Computed values

Formula; Space group; Functional; Result; lab value
orthorhombic Zn2SbBF4; P2_12_12_1; r²SCAN+rVV10; "crystal density 3.98 g/cm^3; cohesive energy 4.01 eV per atom"; -
orthorhombic Mg(ClO2)2; Ccce; r²SCAN+rVV10; "crystal density 3.01 g/cm^3; cohesive energy 2.99 eV per atom"; -
NaGeSbTe3; P3m1; r²SCAN+rVV10; "crystal density 5.61 g/cm^3; decomposition energy ΔE_d (compound minus competing phases) 23 meV/atom; cohesive energy 2.94 eV per atom"; "Ge0.5Na0.5Sb0.5Te1.5 (alloy, cubic, Fm-3m): density 5.64 g/cm³ (calculated from lattice parameters; quenched, metastable)"
rhombohedral CuGaSbI; R3m; PBE; "crystal density 5.34 g/cm^3; decomposition energy ΔE_d (compound minus competing phases) 118 meV/atom; cohesive energy 2.65 eV per atom"; -
beta-GaO(OH); -; r²SCAN+rVV10; "crystal density 5.48 g/cm^3; decomposition energy ΔE_d (compound minus competing phases) 13 meV/atom; cohesive energy 4.53 eV per atom"; GaO(OH) (orthorhombic, Pnma): density 5.23 g/cm³ (298 K)
hexagonal intermetallic MgAu3; P6_3/mmc; r2SCAN; "crystal density 14.76 g/cm^3; decomposition energy ΔE_d (compound minus competing phases) 6 meV/atom; cohesive energy 3.40 eV per atom; N(E_F) 0.26 per eV per atom"; -
trigonal Sr3CdTa2O9 (strontium cadmium tantalum oxide); P-3m1; r2SCAN; "crystal density 7.03 g/cm^3; decomposition energy ΔE_d (compound minus competing phases) 30 meV/atom; cohesive energy 6.20 eV per atom"; -
orthorhombic Rb2BeSe2 (rubidium beryllium selenide); Ibam; r²SCAN+rVV10; "crystal density 3.89 g/cm^3; decomposition energy ΔE_d (compound minus competing phases) -42 meV/atom; cohesive energy 3.42 eV per atom"; -
cubic ScTiN2 (scandium titanium nitride); Fd-3m; r2SCAN; "crystal density 4.87 g/cm^3; decomposition energy ΔE_d (compound minus competing phases) -2 meV/atom; cohesive energy 6.64 eV per atom; N(E_F) 0.30 per eV per atom"; -
ZrNbC2; R-3m; r2SCAN; "crystal density 7.16 g/cm^3; decomposition energy ΔE_d (compound minus competing phases) -12 meV/atom; cohesive energy 7.68 eV per atom; N(E_F) 0.31 per eV per atom"; -
cubic intermetallic CaAcTl2; Fm-3m; r2SCAN; "crystal density 8.67 g/cm^3; decomposition energy ΔE_d (compound minus competing phases) 2 meV/atom; cohesive energy 2.96 eV per atom; N(E_F) 0.73 per eV per atom"; -
Cs6Pd5Se12; P-1; r²SCAN+rVV10; "crystal density 5.09 g/cm^3; decomposition energy ΔE_d (compound minus competing phases) 57 meV/atom; cohesive energy 3.38 eV per atom"; -
hexagonal intermetallic BaCdGa; P-6m2; r²SCAN+rVV10; "crystal density 5.88 g/cm^3; decomposition energy ΔE_d (compound minus competing phases) 73 meV/atom; cohesive energy 2.60 eV per atom; N(E_F) 0.41 per eV per atom"; -
trigonal Si3H; P-3m1; r²SCAN+D3; "crystal density 1.98 g/cm^3; decomposition energy ΔE_d (compound minus competing phases) 38 meV/atom"; -
orthorhombic Ca2BCF3; Pcca; r²SCAN+rVV10; "crystal density 3.10 g/cm^3; decomposition energy ΔE_d (compound minus competing phases) 7 meV/atom; cohesive energy 5.92 eV per atom"; -
SrGaSi; Pmmm; r2SCAN; "crystal density 4.30 g/cm^3; decomposition energy ΔE_d (compound minus competing phases) -6 meV/atom; cohesive energy 3.65 eV per atom; N(E_F) 0.33 per eV per atom"; -
CsCl-type ThTe; -; r²SCAN+rVV10; "crystal density 10.50 g/cm^3; decomposition energy ΔE_d (compound minus competing phases) -93 meV/atom; cohesive energy 5.71 eV per atom; N(E_F) 0.422 per eV per atom"; density 10.63 g/cm³ (CsCl type, X-ray density)
orthorhombic Rb3PdAuO4 (rubidium palladium gold oxide); Cmcm; r2SCAN; "crystal density 5.82 g/cm^3; decomposition energy ΔE_d (compound minus competing phases) -44 meV/atom; cohesive energy 3.45 eV per atom"; -
hexagonal TaSeI; P6_3mc; r²SCAN+rVV10; "crystal density 8.80 g/cm^3; decomposition energy ΔE_d (compound minus competing phases) 129 meV/atom; cohesive energy 4.80 eV per atom"; -
tetragonal Ni2BeP2 (nickel beryllium phosphide); P-4m2; r2SCAN; "crystal density 5.21 g/cm^3; decomposition energy ΔE_d (compound minus competing phases) 255 meV/atom; cohesive energy 4.19 eV per atom; N(E_F) 0.47 per eV per atom"; -
monoclinic Ag3PS4; Cm; r2SCAN; "crystal density 4.67 g/cm^3; decomposition energy ΔE_d (compound minus competing phases) 10 meV/atom; cohesive energy 3.23 eV per atom"; -
tetragonal LiSr3Pd2H9 (lithium strontium palladium hydride); P4/mmm; r2SCAN; "crystal density 4.86 g/cm^3; decomposition energy ΔE_d (compound minus competing phases) 9 meV/atom; cohesive energy 2.99 eV per atom; N(E_F) 0.07 per eV per atom"; -
Ga3Te4Cl; P21/m; r²SCAN+rVV10; "crystal density 5.03 g/cm^3; decomposition energy ΔE_d (compound minus competing phases) 21 meV/atom; cohesive energy 3.10 eV per atom"; -
Ra2LaI2Br5; P21/m; r²SCAN+rVV10; "crystal density 5.62 g/cm^3; decomposition energy ΔE_d (compound minus competing phases) 86 meV/atom; cohesive energy 4.02 eV per atom"; -
SrCaCu2O4; Amm2; rev-vdW-DF2; "crystal density 4.91 g/cm^3; decomposition energy ΔE_d (compound minus competing phases) 44 meV/atom; N(E_F) 0.18 per eV per atom"; -
orthorhombic NaBeH3 (sodium beryllium hydride); Cmcm; r2SCAN; "crystal density 0.82 g/cm^3; decomposition energy ΔE_d (compound minus competing phases) 83 meV/atom; cohesive energy 2.56 eV per atom"; -
monoclinic HgV2O6 (mercury vanadium oxide); C2/m; r²SCAN+rVV10; "crystal density 6.11 g/cm^3; decomposition energy ΔE_d (compound minus competing phases) 6 meV/atom; cohesive energy 5.17 eV per atom"; -
hexagonal YHSe; P-6m2; r2SCAN; "crystal density 5.61 g/cm^3; decomposition energy ΔE_d (compound minus competing phases) -89 meV/atom; cohesive energy 4.66 eV per atom"; -
Ba3Sr2Ge3; I4cm; r2SCAN; "crystal density 4.64 g/cm^3; cohesive energy 3.30 eV per atom; N(E_F) 0.344 per eV per atom"; -
triclinic Na3Hg6Sn4F23 (sodium mercury tin fluoride); P1; r2SCAN; "crystal density 5.58 g/cm^3; decomposition energy ΔE_d (compound minus competing phases) 38 meV/atom; cohesive energy 3.41 eV per atom"; -
orthorhombic ZrAlSb (zirconium aluminum antimonide); Pnma; PBEsol; "crystal density 6.43 g/cm^3; N(E_F) 0.19 per eV per atom"; -
hexagonal Pb2SbCl; P6_3/mmc; r²SCAN+rVV10; "crystal density 7.55 g/cm^3; decomposition energy ΔE_d (compound minus competing phases) 26 meV/atom; cohesive energy 3.13 eV per atom; N(E_F) 0.02 per eV per atom"; -